| crystal | symmetry | case | functional | remark | result |
|---|---|---|---|---|---|
| elementary step CH3C* + * → CH2C* + H* on NiAl(100) with Al termination | - | - | optB88-vdW//rev-vdW-DF2 | the same calculation in rev-vdW-DF2 missed its lab check | activation barrier from the adsorbed reactant 1.29 eV |
| the reaction cyclo[CCH2CH2CCHCH2CHCH]* + O* → cyclo[CCCH2CH2CCHCH2CH]* + OH* on Ir(100) | - | - | RPBE//rev-vdW-DF2 | not checked against measurements | reaction energy (each species adsorbed separately) -0.54 eV |
| gallium(III) antimonide | #216 | isotropic in-plane tensile strain, (100) orientation, out-of-plane lattice spacing optimized | r²SCAN | - | mean in-plane true stress (at 12% biaxial strain) 6.71 GPa; mean in-plane true stress (at 14% biaxial strain) 7.09 GPa; mean in-plane true stress (at 16% biaxial strain) 7.25 GPa; mean in-plane true stress (at 18% biaxial strain) 7.21 GPa; mean in-plane true stress (at 20% biaxial strain) 5.92 GPa |
| breaking of the Si-N bond of Si(SiH3)2(NH2)-NHSiH3 by OH⁻ in water (silicon-rich nitride cluster model) | - | 3 added explicit waters, c(etchant) = 1 mol/L, along the associative path | ωB97M-V/SMD//B3LYP-D4 | this method missed its lab check; ωB97M-V's Si-N barriers are far below those from measured etch rates | Gibbs energy barrier at 25 °C (largest rise from the reactants or any minimum reached first) 54.0 kJ/mol; log10 of the Eyring rate per bond in s⁻¹ (25 °C, 1 mol/L of etchant) 3.3; log10 of the second-order Eyring rate constant per bond in L mol⁻¹ s⁻¹ (25 °C, dilute limit) 3.3 |
| molybdenum monophosphide | #187 | palladium-for-molybdenum substitution (Pd(Mo)), rich limits from the elemental reference phases or the onset of spontaneous vacancy formation, neglecting secondary compound phases | r²SCAN | not checked against measurements | solution energy (Mo-rich, Pd from bulk Pd) 1.77 eV; solution energy (P-rich, Pd from bulk Pd) 0.35 eV |
| trinickel silicide | #221 | Cl bound to the Ni vacancy, Cl neighboring 4 Ni and 4 Si, vacancy creation included, reference states: Cl2(g) for added Cl, elemental nickel for removed Ni | RPBE on rescaled r2SCAN geometries | not checked against measurements | solution energy (without zero-point energy) 3.91 eV; solution energy (with zero-point energy from r2SCAN) 3.95 eV |
| the reaction CH3CH2I* → C2H5* + I* on Mo(110) precovered with 5.3 I per nm² | - | 1.12 nm² cell | harmonic transition-state theory on RPBE//rev-vdW-DF2 | the layer rearranges into a higher form than its reference, and a lower one may exist | log10 of the backward rate constant in s⁻¹ (300 °C, per site at unit coverages) 2.9 |
| breaking of the Si-N bond of the SiN_x model cluster SiF3-N(SiH3)2 by the H3PO4/H3O⁺ pair in water | - | associative mechanism, 3 additional explicit waters, preformed etchant complex at 1 mol/L | PBE0-D3(BJ)/SMD//B3LYP-D4 | this method missed its lab check | Gibbs energy of the product complex relative to the separated reactants (25 °C) 3.7 kJ/mol |
| zinc-blende GaAs | F-43m | As on Ga's site next to S on As's site, in its lowest form at each charge | r²SCAN | - | lowest principal value of the elastic dipole (positive if it expands the crystal) (charge +1, Fermi level at the valence band top) -2.3 eV; middle principal value of the elastic dipole (positive if it expands the crystal) (charge +1, Fermi level at the valence band top) -2.3 eV; highest principal value of the elastic dipole (positive if it expands the crystal) (charge +1, Fermi level at the valence band top) 12.7 eV |
| m-hafnium(IV) oxide | - | pair made of a tantalum-for-hafnium substitution and an interstitial hydrogen atom (Ta(Hf)–H(i)), charge +1, spin 1/2, about C1 symmetry, nucleus: Ta with 7 O at 2.06 to 2.19 Å and 1 H at 2.35 Å, part of the defect and with the most spin | DD-PBE0 on HSE06 geometries | transition-metal guests' couplings missed their lab check; this charge is never the stable one; much of the isotropic part may be the PAW potential's error; the PAW potential made test molecules' isotropic parts too large; the orbital term is left out, and may be large; the isotropic part lacks core polarization | isotropic ¹⁸¹Ta hyperfine coupling a -546 MHz |
| the gas-phase ligand exchange SiHCl(CH2CH3)2 + Zn(C2H5)2 → SiH(CH2CH3)3 + Zn(C2H5)Cl | - | - | r2SCAN-D4//ωB97X-D3(BJ) | not checked against measurements | reaction enthalpy at 298 K -58.3 kJ/mol |
| thermal Mo(C6H6)2/SiH2I2 ALD of MoSi2 on tetragonal MoSi2(110) with Mo/Si termination | - | doses: 10 Pa for 2 s then 100 Pa for 10 s, with 5 s purges | a mean-field microkinetic model on r2SCAN+rVV10//rev-vdW-DF2 (worse than guessing on published processes) | this model missed its lab check; the model has no sink for the precursor's carbon, so any that stays limits growth; no growth of MoSi2; that may be false, as this functional puts deposition too far uphill | net Mo growth per cycle (100 °C) 0.00 atoms/nm²; net Si growth per cycle (100 °C) 0.00 atoms/nm² |
| amorphous In-Ga-Zn oxide (In:Ga:Zn = 3:1:1) | - | In atom (bonded to 6 O; 3.88 Å from the defect) at an O vacancy holding one H (charge -1; as H on metal; the missing O was bonded to 2 In and 2 Zn; nearest metals Zn at 1.7 Å, In at 1.9 Å, Zn at 2.2 Å, In at 2.4 Å and Zn at 3.3 Å) | HSE06 on r2SCAN geometries | such values missed their lab check, which had only other elements; a learned potential made the glass; it may ionize in a larger cell; metals trap two of the electrons, and in HSE06 such forms are almost never as stable as charge +1 | quadrupole coupling C_Q of ¹¹⁵In 247 MHz |
| gaseous WF5(OH) | - | name: pentafluoro(hydroxo)tungsten | binary-encounter-Bethe (BEB) theory on G0W0 levels//ωB97X-D3(BJ) | not checked against measurements | total electron-impact ionization cross section at 15 eV 0.0644 Å²; total electron-impact ionization cross section at 20 eV 1.63 Å²; total electron-impact ionization cross section at 30 eV 5.22 Å²; total electron-impact ionization cross section at 50 eV 9.11 Å²; total electron-impact ionization cross section at 70 eV 10.8 Å²; total electron-impact ionization cross section at 100 eV 11.6 Å² |
| C on Si's site near the interface of pseudomorphic Si0.75Ge0.25 on Si(001) | - | 3.4 Å into the Si from interface 1 | HSE06 | one site in one model; shallow levels aren't counted | stable charge across the gap of Si0.75Ge0.25 0.00 e |
| gaseous Mg(SiH3)Cl | - | name: chloro(silyl)magnesium | binary-encounter-Bethe (BEB) theory on Hartree-Fock orbitals with an ωB97M-V threshold | this method missed its lab check | peak total electron-impact ionization cross section 10.6 Å² |